formula	system	method	restoring force on AlF at 9.04 fs [eV/Å]	restoring force on AlF at 21.25 fs [eV/Å]	restoring force on AlF at 37.35 fs [eV/Å]	restoring force on AlF at 63.5 fs [eV/Å]	restoring force on AlF at 92.76 fs [eV/Å]
initially clean Al(110) with 6.7 F atoms added per nm²	recoil ejection of AlF from the surface, kick along the outward normal to the group AlF as a whole, which has 4 Al-F bonds to the surface and whose Al lies 1.64 Å below the highest atom, 0.90 nm² cell at 0 K, one trajectory after a recoil of 8.25 eV	r2SCAN molecular dynamics	5.37	6.37	2.73	-0.01	-0.01